Computed values

According to r2SCAN+rVV10, the band of the twist of SiH2 bonded to Ge and Si (mixed with the rock of SiH3 bonded to Si; one mode per cell) at the reacting site after the step Si2H6(g) → Si2H5* + H* (at two bonded surface atoms (bare Si and bare Ge)) on Si(110) slab with H atoms on the remaining surface sites (in-plane cell area of 1.3 nm²) (remark: the product may have lower forms) has a share of the named motion in the band of 74 %.
According to r2SCAN+rVV10, the band of the rock of CH3 bonded to N (mixed with the bend of OH bonded to Si; antisymmetric N-C stretch of CH3 bonded to N; the 3rd highest in wavenumber of 3 such; one mode per cell) at the reacting site after the step O-H* + Mo(NMe2)4 → O-Mo(NMe2)3* + HNMe2 on (101)-oriented alpha-cristobalite SiO2 with 4.9 Q3 Si-OH surface sites per nm² (in-plane cell area of 1.6 nm²) (remark: the product may have lower forms) has a share of the named motion in the band of 31 %.
According to r2SCAN+rVV10, the band of the wag of NH2 bonded to Hf and Si (the lower in wavenumber of 2 such; one mode per cell) at the reacting site before the step N-HfCl(NH2)2* + NH3 → N-Hf(NH2)3* + HCl (earlier: HfCl4 binds at N-H and loses Cl as HCl, then NH3 replaces the grafted group's Cl with NH2, releasing HCl (twice)) on β-Si3N4(0001) (NH2: 6.0 nm⁻², NH: 6.0 nm⁻²) (in-plane cell area of 1.5 nm²) has a share of the named motion in the band of 70 %.
According to r2SCAN+rVV10, the band of the bend of OH bonded to three Ti (mixed with the symmetric Ti-O stretch of O bonded to three Ti; the higher in wavenumber of 2 such; 3 modes per cell) on O-capped TiN(111), 1 ML O at next-layer N sites, H on one O in three (in-plane cell area of 0.9 nm²) (remark: an idealized termination) has a share of the named motion in the band of 54 %.
According to r2SCAN+rVV10, the band of the rock of CH3 bonded to Si (mixed with the rock of CH3 bonded to Mo and Si; the higher in wavenumber of 2 such; one mode per cell) at the reacting site before the step Cl* + SiMe3* → SiMe3Cl (earlier: SiMe3Cl dissociates at its bond to Cl) on clean Mo(110) (in-plane cell area of 1.1 nm²) has a share of the named motion in the band of 58 %.
According to r2SCAN+rVV10, the band of the bend of OH bonded to In and Zn (mixed with the Ga-O stretch of O bonded to Ga and Si; the lower in wavenumber of 2 such; one mode per cell) at the reacting site after the step O-H* + O-SiH2(NHtBu)* → (O)2SiH2* + tBuNH2 (earlier: SiH2(NHtBu)2 binds at O-H and loses NHtBu as tBuNH2) on amorphous InGaZnO4 with 6.9 OH per nm² (1.2 nm² cell) (remark: one small patch, and a learned potential made the glass; the product may have lower forms; less sure, as it couples to atoms that were held) has a share of the named motion in the band of 36 %.
At the r2SCAN+rVV10 level, the band of the skeletal bend at CH bonded to two C, Ir and Pt (the higher in wavenumber of 2 such; one mode per cell) at the reacting site after the step Pt(MeCp)Me3 → C9H15Pt* + H* (Pt(MeCp)Me3 dissociates at a C-H bond of the ring's methyl) on clean Ir(111) (in-plane cell area of 1.0 nm²) (remark: the product may have lower forms) shows a share of the named motion in the band of 21 %.
At the r2SCAN+rVV10 level, the band of the antisymmetric deformation of CH3 bonded to C (mixed with the scissor of CH2 bonded to two C; 2 modes per cell) at the reacting site after the step O-H* + Si(nPr)Cl3 → O-Si(nPr)Cl2* + HCl on hydroxylated monoclinic HfO2(-111), with 2.3 terminal OH and 2.3 bridging OH per nm² (1.3 nm² cell) (remark: the product may have lower forms) shows a share of the named motion in the band of 80 %.
At the r2SCAN+rVV10 level, the band of the rock of CH3 bonded to N (mixed with the bend of OH bonded to two Al; the 2nd highest in wavenumber of 3 such; 2 modes per cell) at the reacting site before the step O-H* + O-SiMe2(NMe2)* → (O)2SiMe2* + HNMe2 (earlier: SiMe2(NMe2)2 binds at O-H and loses NMe2 as HNMe2) on hydroxylated α-Al2O3(0001), with 15.3 bridging OH per nm² (1.4 nm² cell) shows a share of the named motion in the band of 55 %.
At the r2SCAN+rVV10 level, the band of the bend of OH bonded to three Mg (mixed with the bend of OH bonded to Hf and three Mg; the 4th highest in wavenumber of 4 such; 6 modes per cell) at the reacting site after the step O-H* + Hf(NMe2)4 → O-Hf(NMe2)3* + HNMe2 on MgO(111) with a bridging OH density of 13.1 nm⁻² (in-plane cell area of 0.9 nm²) (remark: the product may have lower forms; less sure, as it couples to atoms that were held) shows a share of the named motion in the band of 63 %.